r2SCAN+rVV10 gives KBa₃US₆ (R-3c) a U spin moment magnitude (with SOC) of 1.09 μB.
r2SCAN+rVV10 gives CsMnUS₄ (P2₁/m) a Mn spin moment magnitude (with SOC) of 3.56 μB, a U spin moment magnitude (with SOC) of 1.73 μB and a spin contribution to the total magnetic moment with SOC of 5.90 μB per formula unit.